DFT results

Formula  Space group  System  Method  Remark  Result
VMoSi  -  (10-10) film, about 12 Å thick (on the ordered crystal's own axes), with Zr for the outermost V  HSE12  -  work function φ 4.46 eV
HfTeSe₄  -  Br substitutional on Se (next to 2 Hf and 1 Te) in a sheet, substituted fraction x = 1/24  DFT-r2SCAN  -  theoretical largest energy gap near the Fermi level 1.181 eV; theoretical energy gap between occupied and unoccupied states 0.000 eV
hexagonal Sc₄InC₂S  P-6m2, No. 187  (11-20) face, 5.0 Å thick layer  DFT-r2SCAN  -  average nearest-neighbor distance 2.317 angstrom; film thickness t from the outermost nuclear positions 4.026 angstrom; shortest interatomic distance d_min 2.100 angstrom
La3PdPt3Ga4  Imm2  -  DFT-PBEsol  -  B0 102 GPa
Co₃Pt₂Al  -  (110) film, approximately 8 Å in thickness, {110}-oriented with respect to the parent tetragonal axes  DFT-PBEsol  -  magnetic moment 0.83 Bohr magnetons per atom
Bi-I  -  substitutional Sb impurity, substituted fraction x = 1/32  TM  doubtful  average DOS within approximately ±0.4 eV of the Fermi level 0.188 states/eV per atom
TaSe2H  R3m  -  DFT (LDA)  -  electron effective mass 0.50 m_0
monoclinic ordered Hf₀.₅Zr₀.₅Ta₀.₅Nb₀.₅Sn  C2, No. 5  -  DFT-PBEsol  -  average DOS within approximately ±0.4 eV of the Fermi level 0.569 states/eV per atom; isotropic shear modulus μ (Hill approximation) 41.53 GPa; Hill Young's modulus EH 113.3 GPa; energy relative to the composition-weighted average of HfZrNb₂Sn₂ and HfZrTa₂Sn₂ in their I4mm forms 0.063 meV per atom; VRH Poisson's ratio 0.364; longitudinal wave speed cL in a polycrystal 4.299 km/s